We ran GGA-PBEsol on GaAlBNAs$_{2}$ (Cm) and found that its ⟨d$_{NN}$⟩ for B is 1.786 angstrom and its ⟨d$_{NN}$⟩ for Al is 2.109 angstrom.